hydroxylated (101) face of α-cristobalite SiO2 with 4.9 OH nm⁻² present as single silanols, band of the bend of OH bonded to Si (the 2nd highest in wavenumber of 3 such; one mode per cell) at the reacting site after the step O-H* + Si(nPr)(OMe)3 → O-Si(nPr)(OMe)2* + MeOH, 1.6 nm² supercell
functional: r²SCAN+rVV10
remark: such values missed their lab check in r2SCAN+rVV10; the product may have lower forms
harmonic wavenumber: 1003 cm-1
harmonic wavenumber with D in place of H: 773 cm-1

N2 on Se's site in free-standing monolayer 2H-WSe2
functional: rev-vdW-DF2
most stable charge with Fermi level in mid gap: 0.00 e

clean ruthenium (0001) surface, reaction HexSH → C6H13S* + H* (by C-H scission; HexSH = hexanethiol), in-plane cell area 1.01 nm², pressure of the gas 10 Pa
functional: transition-state theory on r²SCAN+rVV10
remark: this method missed its lab check on sticking probabilities; a lower path may exist; with estimated vibrations
log10 of the prefactor of the reaction from the adsorbed state in s⁻¹ (250 °C): 12.8
log10 of the rate constant of the reaction from the adsorbed state in s⁻¹ (250 °C): 6.8

the gas-phase dissociation ZrCp(NMe2)3 → Zr(NMe2)3 + Cp
functional: ωB97M-V//ωB97X-D3(BJ)
remark: not checked against measurements
bond dissociation energy at 0 K: 4.20 eV

amorphous InGaZnO4 of low density (4.75 g/cm³), O atom (bonded to 1 In and 2 Ga; 3.48 Å from the defect) at an O vacancy (charge 0; the missing O was bonded to 1 In and 1 Ga; nearest metals In at 1.6 Å, Ga at 1.6 Å, In at 3.2 Å, Zn at 3.6 Å and Ga at 3.8 Å)
functional: r2SCAN
remark: such values missed their lab check; a learned potential made the glass
quadrupole coupling C_Q of ¹⁷O: 5.58 MHz
field-gradient asymmetry η: 0.33

fluorinated (0001)-oriented alpha-phase Al2O3, fluorine areal density 15.3×10¹⁴ cm⁻², reaction Al* + en(g) → Al(en)* (en = ethylenediamine) at a top Al atom (originally bonded to 3 O and 3 F), surface unit cell of 1.37 nm²
functional: HSE06-D3(BJ)//r²SCAN+rVV10
remark: not checked against measurements
reaction energy of the ligand's uptake: -0.52 eV

an isolated pair of neutral P and Ca atoms, lowest electronic state found, relative to the separate atoms
functional: scalar-relativistic MP2
remark: not checked against measurements
interaction energy (0.45 Å apart): 946.4 eV
interaction energy (0.5 Å apart): 708.5 eV
interaction energy (0.6 Å apart): 429.4 eV
interaction energy (0.7 Å apart): 283.2 eV
interaction energy (0.8 Å apart): 192.5 eV
interaction energy (0.9 Å apart): 126.6 eV

wurtzite AlN in P63mc, Sb on Al's site, charge -2, no free-carrier scattering, 1e20 defects/cm³, averaged over directions
functional: r²SCAN + T-matrix and Boltzmann transport
remark: this method missed its lab check on dopants that give free carriers; the defect's scattering is probably a little low
lattice thermal conductivity at 300 K (free paths limited by boundaries to 20 nm): 23.6 W/(m K)
lattice thermal conductivity at 300 K (free paths limited by boundaries to 100 nm): 40.5 W/(m K)
lattice thermal conductivity at 300 K (free paths limited by boundaries to 1000 nm): 54.3 W/(m K)